At the LDA level, a sheet of WMoTe4 (space group Cm) (3 layers) (remark: doubtful) shows an EA of 4.08 eV.

According to HSE06, the zinc-blende AlSb (110) surface (thickness t = 15.2 Å) has an EA of 4.13 eV. In experiments on it, the electron affinity is 3.6 eV (single crystal, (110) face, 300 K).

According to PBE, an ultrathin sheet of BN (space group Fmm2, #42) (4 monolayers) has an EA of 1.99 eV. Experimentally, BN (cubic, F-43m) has an electron affinity of -0.3 eV.

At the LDA level, an ultrathin sheet of ZrSn3Se8 (space group P-3m1, #164) (2 monolayers) shows an EA of 6.05 eV.

According to HSE06@PBE, the CsSbO2 (001) surface (space group C2/c, #15) (thickness t = 4.7 Å) has an EA of 1.65 eV.

At the HSE06@PBE level, an ultrathin sheet of Sb4Se3Te3 (space group C2/m, #12) (2 monolayers) shows an EA of 4.46 eV.

According to HSE06@PBE, an ultrathin sheet of InGaSSe (space group R3m, #160) (4 monolayers) (remark: doubtful) has an EA of 5.33 eV.

According to PBE+D3, a sheet of Sb2S3 (space group R-3m) (3 layers) has an EA of 5.32 eV.

According to PBE, the PbCdTe2 (11-20) surface (space group R-3m, #166) (thickness t = 8.8 Å) has an EA of 4.17 eV.

At the PBE+D4 level, the ZnTe (10-10) surface (space group P6_3mc, #186) (thickness t = 12.4 Å) shows an EA of 3.81 eV. As measured, ZnTe (F-43m) has an electron affinity of 3.5 eV (300 K).

At the PBE level, the (100) surface of In2PAs (space group Pmn21) (6.4 Å film) shows an EA of 4.44 eV.

According to PBE+D3(BJ), a sheet of Sn3S2Se4 (space group C2/m) (1 layer) has an EA of 5.19 eV.

According to r²SCAN+D3(BJ), an ultrathin sheet of Sn3SeS2O3 (remark: doubtful) has an EA of 4.40 eV.

At the rSCAN level, a sheet of ZnSnI2Br4 shows an EA of 5.08 eV.

According to LDA, the Al3PN2 (110) surface (space group Cmc2_1, #36) (thickness t = 10.1 Å) has an EA of 3.75 eV.

According to PBEsol, the InScN2 (11-20) surface (space group P3m1, #156) (thickness t = 5.3 Å) has an EA of 3.55 eV.

According to PBE+D3(BJ), an ultrathin sheet of Bi2In2As3Br3 (space group Cm, #8) (thickness 1 layer) (remark: doubtful) has an EA of 4.85 eV.

At the PBE+D4 level, a (110) film of InAs (about 9 Å thick, with N for the outermost As) shows an EA of 4.62 eV.

According to PBEsol, the orthorhombic PdS2 (010) surface (thickness t = 5.6 Å) has an EA of 4.87 eV.

At the HSE06@PBE level, the (100) surface of stishovite (SiO2) (space group P42/mnm) (12.6 Å film) shows an EA of 3.18 eV. Measurements on SiO2 (phase not stated) find an electron affinity of 0.9 eV.

At the HSE06 level, the CaC2 (001) surface (space group I4/mmm, #139) (thickness t = 6.3 Å) shows an EA of 3.25 eV.

According to RPBE, the GaAlP2 (11-20) surface (space group R3m, #160) (thickness t = 7.7 Å) has an EA of 4.17 eV.

According to optB86b-vdW, the (100) surface of HPbOBr (space group Pnma) (10.9 Å film) has an EA of 3.90 eV.

At the PBEsol level, the Ta2O5 (010) surface (space group Cmmm, #65) (thickness t = 13.0 Å) shows an EA of 4.75 eV. In experiments on Ta2O5 (phase not stated), the electron affinity is 3.2 eV.

According to PBEsol+D3(BJ), the Si5C (100) surface (space group I-4m2, #119) (7.1 Å layer with hydrogen surface passivation) has an EA of 3.94 eV.

At the r²SCAN level, an ultrathin sheet of Sn2SSe3 (space group Pc, #7) (thickness 1 layer) (remark: doubtful) shows an EA of 5.13 eV.

According to PBE, the (11-20) surface of Mg4CdS5 (space group R3m) (4.1 Å film) has an EA of 3.39 eV.

At the PBEsol level, the Na4SnS4 (001) surface (space group P-42_1c, #114) (thickness t = 10.4 Å) shows an EA of 3.80 eV.

At the r²SCAN level, the (100) surface of Cd5SSe4 (space group Imm2) (4.3 Å film) shows an EA of 3.71 eV.

At the r²SCAN level, the CuSi2N3 (110) surface (space group Cmc2_1, #36) (thickness t = 4.7 Å) shows an EA of 2.46 eV.

At the HSE06@PBE level, the AlIn5N6 (10-10) surface (space group P31m, #157) (thickness t = 5.3 Å) shows an EA of 4.65 eV.

According to PBE, the Cs2HfCl6 (111) surface (space group Fm-3m, #225) (thickness t = 11.9 Å) has an EA of 2.53 eV.